Calculated properties

* V_O + 2H defect close to the Al₂O₃/Al₀.₂₅Ga₀.₇₅N(0001) interface, interface 1, Al₀.₂₅Ga₀.₇₅N (0001) (Ga face)/amorphous Al₂O₃, d = 0.8 Å into the Al₂O₃: HSE06 (remark: one site in one model; shallow levels aren't counted; the passivant doesn't stay bonded at the defect; includes a wider rearrangement of the stack; its depth differs with its charge) equilibrium trap charge state with the Fermi level at Ev of Al₀.₂₅Ga₀.₇₅N 4 e, thermodynamically stable charge state at EF = E_CBM in Al₀.₂₅Ga₀.₇₅N 0.00 e
* N vacancy near the interface of a Si₃N₄ layer on the polar faces of Al₀.₂₅Ga₀.₇₅N, 5.0 Å into the a-Si₃N₄ layer from interface 1 with the (0001) metal face of Al₀.₂₅Ga₀.₇₅N, bonded to 3 Si: HSE06 (remark: one site in one model; shallow levels aren't counted; includes a wider rearrangement of the stack; its rebonding leaves an atom further out short of a bond) equilibrium trap charge state with the Fermi level at Ev of Al₀.₂₅Ga₀.₇₅N 3 e, thermodynamically stable charge state at EF = E_CBM in Al₀.₂₅Ga₀.₇₅N -1 e
* Al substituting for Si near the SiO₂/Al₀.₂₅Ga₀.₇₅N interfaces on both polar faces, N-face (000-1) Al₀.₂₅Ga₀.₇₅N/a-SiO₂ interface 2, site 1.9 Å into the SiO₂, bonded to 1 N + 3 O: HISS (remark: one site in one model; shallow levels aren't counted; includes a wider rearrangement of the stack) equilibrium trap charge state with the Fermi level at Ev of Al₀.₂₅Ga₀.₇₅N 1 e, thermodynamically stable charge state at EF = E_CBM in Al₀.₂₅Ga₀.₇₅N -1 e